Calculated properties

KAuCl2 (C2/m), (100) surface, 12.2 Å film by DFT-LDA (remark: doubtful: it includes the strain energy of another functional's geometry) -> surface formation energy 0.14 J/m²
Zn$_{2}$ZrGe$_{2}$(001) surface (Cmcm), 5.7-Å-thick slab by PET-OMAD-S (machine-learned potential) -> surface formation energy 1.46 J/m²